First-principles data

## cerium-doped HfO2, antipolar orthorhombic phase (Pbca), dopant concentration 12.5% of cation sites, clamped to the polar phase's (001) plane at -2% biaxial strain, in its own lowest orientation, one quasi-random Hf28Ce4O64 cell
HSE06 on r²SCAN+rVV10 geometries results
remark: not checked against measurements
relative energy with respect to the ferroelectric Pca2_1 film: -40.4 meV per formula unit

## alpha-quartz GeO2 (P3121, No. 152), nitrogen–yttrium complex (N_{O}–Y_{Ge}), in its lowest form at each charge
DD-r²SCAN results
remark: the supercell may bias an open shell's anisotropy; not checked against measurements
P_min (q = 0), lowest principal value of the elastic dipole tensor Pij (P > 0 for expansion): -0.7 eV
median of the three elastic dipole tensor eigenvalues for the defect with charge 0 (positive when the crystal tends to expand): 4.1 eV
largest principal value of the elastic dipole tensor in charge state 0 (positive for lattice expansion): 12.0 eV

## a Si dangling bond (backed by two Si and one O) with added OH near the interface of Al2O3 on Si(001), 0.6 Å into the Si from interface 1, the upper (001) face of Si against Al2O3
HISS results
remark: one site in one model; the site was built around H, so may be tight; a lower structure may be missing; not checked against measurements
binding energy (positive if bound) relative to a free OH radical, charge 0 before and after: 5.05 eV
Eb (positive = bound) vs. free OH radical, EF = E_VBM of Si: 4.38 eV
ΔEb (positive if bound) vs. free •OH, EF = (E_VBM + E_CBM)/2 of Si: 5.05 eV
OH binding energy vs. the free radical, positive when bound, EF at the Si CBM: 4.93 eV

## diffusion of the Si vacancy along the coincidence interface of C54 TiSi2(001) with N-terminated TiN(111), matched at 7:19 surface cells, rotated by 4.2°, TiN strained by -3.1% and -3.6%, with a the shortest axis and c the longest
RPBE results
remark: the same calculation in r2SCAN missed its lab check; an idealized interface
defect segregation energy, E_seg, from the TiSi2 bulk to the boundary (negative for attraction): -2.82 eV

## amorphous In2O3, O atom (bonded to 4 In; 3.66 Å from the defect) at two interstitial H from a split H2 (charge 0; as one H on metal and a hydroxyl; the metals nearest to either H are In at 1.7 Å, In at 2.7 Å, In at 2.8 Å, In at 2.9 Å and In at 3.2 Å)
HSE06 on r²SCAN geometries results
remark: such values missed their lab check; a learned potential made the glass; includes a lasting rearrangement of the glass
oxygen-17 quadrupolar coupling C_Q: 2.44 MHz

## pristine Cr2O3(01-12) surface, reaction Cr(CH3COO)2* + CH3COOH(g) → Cr(CH3COO)3* + H* (on O) at a top Cr atom (originally bonded to 5 O), 1.32 nm² cell
r²SCAN+rVV10 results
remark: not checked against measurements; a state may be metastable; the last uptake includes an O atom's return to its site
ΔE_rxn for the ligand-uptake step: -2.50 eV

## a-Si:H (10% H, H12Si108 cell), reaction Si-H + NH3 → Si-NH2 + H2 of one molecule with one Si-H bond, at one 1.5 Å bond picked as typical, with the attacked Si bonded to H at 1.50, Si at 2.35, Si at 2.36 and Si at 2.36 Å, and the leaving H to 1 Si
r²SCAN+rVV10 results
remark: a learned potential made the glass; some cells of the glass have a lower form
ΔZPE of the pre-reaction complex (vs. free molecule + bare glass): 0.12 eV
ΔE_ZPE for the reaction of the free gas with the empty glass, with the by-product removed to the gas phase: -0.15 eV

## In/Ta(100) (single adatom)
RPBE results
remark: the same calculation in r2SCAN+rVV10 missed its lab check on barriers
Ea for hopping along the fast-diffusion direction: 0.715 eV

## pristine RuAl(110), C atom (bonded to H, 2 C and Ru; C-C 1.42 to 1.43 Å, C-Ru 2.30 Å; one of 5 alike) of intact adsorbed RuCp2, coverage 1.00 per nm²
RPBE ΔSCF on r²SCAN+rVV10 geometries results
remark: not checked against measurements; partly dissociated, with a bond stretched by over 18%; at best metastable, as a reacted form is lower
C 1s core-level shift relative to C bonded to H, 2 C and Ru in gas-phase RuCp2 (adsorbate-free surface's work function added): -0.84 eV

## the reaction Ru(acac)2(CO)2* + O* → Ru(acac)(CO)2* + CH3C(O)2CHC(CH3)O* on Ru(10-15) precovered with 5.9 O per nm², 1.69 nm² cell, acac: acetylacetonate
harmonic transition-state theory on r²SCAN+rVV10//rev-vdW-DF2 results
remark: the same calculation in rev-vdW-DF2 missed its lab check on clean surfaces' barriers; the layer rearranges into a higher form than its reference, and a lower one may exist; the barrier may be too high, as the path starts above the reactants' lowest state; the saddle has no imaginary mode on a rigid slab; the search may have missed a lower arrangement of the layer; DFT didn't follow the whole path; may be too fast, as any rise to the separated fragments isn't counted
log10(kf/s⁻¹) at 200 °C, per site at unit coverages: -12.9
log10(kf/s⁻¹) at 300 °C, per site at unit coverages: -8.5
log10(kf/s⁻¹) at 400 °C, per site at unit coverages: -5.5

## Ti(CH3)Cl3* dissociation to Ti(CH3)Cl2* + Cl* on the TiN(100) surface exposing both N and Ti
harmonic transition-state theory on r²SCAN+rVV10//rev-vdW-DF2 results
remark: the same calculation in rev-vdW-DF2 missed its lab check on barriers
log10(kf/s⁻¹) at 200 °C: 1.3
log10(kf/s⁻¹) at 300 °C: 3.5
log10(kf/s⁻¹) at 400 °C: 5.0
log10 of the reverse reaction rate per site in s⁻¹ at unit coverages and 300 °C: 10.1
log10 of the reactive uptake coefficient per gas-surface collision at T = 300 °C: 0.0

## tetragonal perovskite BaTiO3, palladium interstitial
DD-RSH-CAM results
remark: the perfect host is probably unstable at 0 K; not converged with the cell's size; a lower state may be missing; less sure for a partly filled d or f shell; this method missed its lab check
(2+/4+) transition level above the valence band: 0.57 eV
(2+/4+) transition level below the conduction band: 3.74 eV

## Hf on Si's site near the interface of monoclinic HfO2(001) on amorphous SiO2, 0.9 Å into the amorphous SiO2 from interface 2, at a site bonded to 4 O
DFT-HSE06 results
remark: one site in one model
net magnetic moment (spin only) in charge state -2: 0.00 Bohr magnetons
shortest bond distance from the Hf atom, to a neighbouring O, charge state -2: 1.984 angstrom
net atomic charge on the Hf atom from IAO population analysis, charge state -2: 1.10 e

## amorphous indium gallium zinc oxide with an atomic ratio of In:Ga:Zn = 3:2:1, O atom (bonded to 4 In; 2.68 Å from the defect) at an O vacancy with one H 2.8 Å away (charge -1; as H on metal; the missing O was bonded to 4 In; the metals nearest to the vacant site are In at 1.7 Å, In at 2.0 Å, In at 2.2 Å, In at 2.4 Å and Ga at 3.4 Å)
HSE06 on r²SCAN geometries results
remark: such values missed their lab check; a learned potential made the glass; it may ionize in a larger cell; metals trap two of the electrons, and in HSE06 such forms are almost never as stable as charge +1
oxygen-17 quadrupolar coupling C_Q: 3.02 MHz

## interstitial O near the interface of Al2O3 on Ga-terminated GaAs(001), 1.0 Å into the amorphous Al2O3 from interface 2, the lower cation-terminated (001) face of GaAs against Al2O3, bonded to 1 Al + 2 Ga at charge +2, bonded to 1 Al + 2 Ga at charge -2
DFT-HSE06 results
remark: one site in one model; the defect moves or rebonds away from this site; its depth differs with its charge
net magnetic moment (spin only) in charge state +2: 0.00 Bohr magnetons
shortest bond distance from the O atom, to a neighbouring Al, charge state +2: 1.748 angstrom
net atomic charge on the O atom from IAO population analysis, charge state +2: -0.81 e

## GaN, calcium–tin complex (Ca_{Ga}–Sn_{Ga}), in its lowest form at each charge
HSEsol results
remark: not checked against measurements
(0/1+) donor level above the valence band: 0.22 eV
pressure coefficient of ε(+1/0) − EV: -2 meV/GPa
pressure coefficient of the (+1/0) transition level relative to the conduction band, as depth below the CBM: 38 meV/GPa

## h-BN (P63/mmc, No. 194), aluminum-for-boron substitution, net spin 0 μB at charge 0 and 1 μB at charge -1
DD-r²SCAN results
remark: one charge is never the lowest (negative U); one vibration describes it poorly; from an extrapolated curve; such barriers missed their lab check, and real ones can be far lower
Eb,n (classical, CC diagram, q = 0 before capture): 0.08 eV
Marcus barrier for electron capture in charge state 0: 0.10 eV
Eb (Marcus), hole capture, q = -1: 2.49 eV

## gaseous Mo(O2CH), name: (formato)molybdenum
G0W0@ωB97X-D3(BJ)//ωB97X-D3(BJ) results
remark: not checked against measurements
ionization energy of occupied level 1, counted from the highest, degenerate levels grouped: 7.6 eV
ionization energy of occupied level 2, counted from the highest, degenerate levels grouped: 8.7 eV
ionization energy of occupied level 3, counted from the highest, degenerate levels grouped: 8.9 eV
ionization energy of occupied level 4, counted from the highest, degenerate levels grouped: 10.6 eV
ionization energy of occupied level 5, counted from the highest, degenerate levels grouped: 11.0 eV
ionization energy of occupied level 6, counted from the highest, degenerate levels grouped: 11.4 eV

## interfacial Mo in the Ir(111)/Ta-TaN(0001) coincidence interface (Ta-terminated TaN, WC structure type), one solute atom per 1.02 nm², matched at 16:13 surface cells, rotated by 13.9°, TaN strained by 2.7% and 2.7%
DFT-PBEsol results
remark: not checked against measurements; an idealized interface, with no sites tried inside the TaN
impurity segregation energy from substitutional solution in bulk iridium, energetically most favourable site (negative if bound): 0.13 eV

## (101) surface of α-cristobalite SiO2 with a single-silanol density of 4.9 nm⁻², surface O atom (bonded to Si, and to Al of the adsorbate; 0.4 Å below the adsorbate-free surface's top heavy atom) beside the adsorbed product of the step O-AlEt2* → O-AlHEt* + CH2=CH2 (earlier: AlEt3 monomer binds at O-H and loses Et as C2H6), coverage 0.61 per nm²
r²SCAN ΔSCF on r²SCAN+rVV10 geometries results
remark: its lab check passed, but had no case like this; the product may have lower forms
binding energy Eb of the oxygen 1s level with respect to the vacuum level of the surface without adsorbates (calibrated to one measured line): 536.65 eV
O 1s CLS relative to the substrate component: -1.32 eV
initial-state contribution to the O 1s core-level shift relative to the substrate peak: -1.19 eV
O 1s final-state shift vs. the substrate line: -0.13 eV

## antiferrodistortive SrTiO3, sodium–hydrogen complex (Na_{Sr}–H_{i}), charge 0, C1 but nearly Cs symmetry, local vibrational mode: the only one, mainly a stretch of O-H
RPBE at r²SCAN's lattice results
remark: the perfect host has unstable modes in r2SCAN
harmonic vibrational frequency: 3677 cm^-1

## aqueous cleavage of the Zn-O bond of Zn(OH)(H2O)2-OIn(OH)2(H2O) (a cluster model of an oxide of In, Ga, Zn or Sn, such as IGZO or ITO) by acid hydrolysis with H3O⁺, 3 further explicit waters, etchant at 1 mol/L, hydrolysis
ωB97M-V/SMD//B3LYP-D4 results
remark: this method missed its lab check; the metal has fewer neighbors than in many solids, so may react far more easily than its film; the metal may hold too few waters; ωB97M-V's barriers on metals are below measured ones; forms with a further bridge, which can be much lower, were left out
gas-phase electronic energy term in the Gibbs free energy barrier ΔG‡ at 25 °C: 56.6 kJ mol⁻¹
continuum solvation contribution to the Gibbs energy of activation at 25 °C: -27.7 kJ mol⁻¹
ΔZPVE term in ΔG‡ (25 °C): -3.9 kJ mol⁻¹
thermal enthalpy contribution to the Gibbs free energy of activation at 25 °C: -2.6 kJ mol⁻¹
entropic barrier −TΔS‡ at 25 °C: 5.5 kJ mol⁻¹

## reactant complex of the gas-phase protolysis MnCp2 + CH3C(O)OH → Mn(CH3C(O)O)Cp + CpH, sextet
ωB97X-D3(BJ) results
scissile Mn–C bond distance: 2.36 angstrom
Mayer bond order (MBO) of the Mn–C bond cleaved during the reaction: 1.13
scissile H–O bond distance: 0.98 angstrom
Mayer bond order (MBO) of the H–O bond cleaved during the reaction: 0.89
r_Mn–O (bond formed during the reaction): 2.28 angstrom
Mayer bond order (MBO) of the Mn–O bond created during the reaction: 0.24

## 2H-MoTe2 (space group P63/mmc) with Re replacing 2% of the Mo atoms (2.6×10²⁰ cm⁻³), bulk layered crystal, periodic array of neutral dopants, at the undoped r2SCAN+rVV10 lattice, site symmetry mm2
r²SCAN+rVV10 results
remark: not checked against measurements; another form is close in energy, and other methods may prefer it
mean Re nearest-neighbour bond length: 2.695 angstrom
length of the shortest bond to rhenium: 2.655 angstrom
largest distance from Re to a nearest neighbor: 2.715 angstrom
shift of Re away from its nominal lattice site: 0.19 angstrom
net magnetisation per impurity atom: 1 Bohr magnetons
average first-nearest-neighbor (1NN) distance at the host site prior to substitution: 2.722 angstrom